{"compound": "BiSc2O2", "space_group": "I4/mmm", "method": "Meep, on r²SCAN", "wire-grid polarisation extinction ratio for 365 nm light [dB]": 23.3, "WGP transmittance at 365 nm [%]": 67}
{"compound": "ZrHf3N4", "space_group": "P6_3/mmc, no. 194", "method": "Meep, on r²SCAN", "wire-grid polarisation extinction ratio for 365 nm light [dB]": 5.5, "WGP transmittance at 365 nm [%]": 48}
{"compound": "Ta7AlN8", "space_group": "Fm-3m, no. 225", "method": "Meep, on r²SCAN", "wire-grid polarisation extinction ratio for 365 nm light [dB]": 16.7, "WGP transmittance at 365 nm [%]": 63}
{"compound": "Th3Ni3Sn4", "space_group": "I-43d", "method": "Meep, on r²SCAN", "wire-grid polarisation extinction ratio for 365 nm light [dB]": 31.4, "WGP transmittance at 365 nm [%]": 65}
{"compound": "TaSr2N3", "space_group": "C2/c, no. 15", "method": "Meep, on r²SCAN with the gap of HSE06", "wire-grid polarisation extinction ratio for 365 nm light [dB]": 0.9, "WGP transmittance at 365 nm [%]": 96}
{"compound": "sigma-AlTa2", "method": "Meep, on r²SCAN", "wire-grid polarisation extinction ratio for 365 nm light [dB]": 29.3, "WGP transmittance at 365 nm [%]": 66}
{"compound": "ZrS5", "space_group": "Cmcm, no. 63", "method": "Meep, on r²SCAN", "wire-grid polarisation extinction ratio for 365 nm light [dB]": 15.2, "WGP transmittance at 365 nm [%]": 66}
{"compound": "Ni", "space_group": "Fm-3m", "method": "Meep, on r²SCAN", "wire-grid polarisation extinction ratio for 365 nm light [dB]": 23.9, "WGP transmittance at 365 nm [%]": 70}
{"compound": "L12 Ni3Fe", "space_group": "Pm-3m, no. 221", "method": "Meep, on r²SCAN", "wire-grid polarisation extinction ratio for 365 nm light [dB]": 28.2, "WGP transmittance at 365 nm [%]": 73}
{"compound": "Ga16Ir7Ti6", "space_group": "Fm-3m, no. 225", "method": "Meep, on r²SCAN", "wire-grid polarisation extinction ratio for 365 nm light [dB]": 23.0, "WGP transmittance at 365 nm [%]": 65}
{"compound": "Ni2TaAl", "space_group": "Fm-3m", "system": "gap: HSE06, wavelength: 365, period: 100, width: 30, height: 150", "method": "Meep, on PBEsol", "wire-grid polarisation extinction ratio for 365 nm light [dB]": 49.7, "WGP transmittance at 365 nm [%]": 59}
{"compound": "K3Mn2F7", "space_group": "I4/mmm", "method": "Meep, on r²SCAN+U with the gap of HSE06", "wire-grid polarisation extinction ratio for 365 nm light [dB]": 0.0, "WGP transmittance at 365 nm [%]": 97}